First-principles data

orthorhombic SnO (Cmce), P = 4 GPa; HSE06+D3; calculated band gap: 1.66 eV; vs experimental value: SnO (P4/nmm) at ambient pressure: band gap = 0.7 eV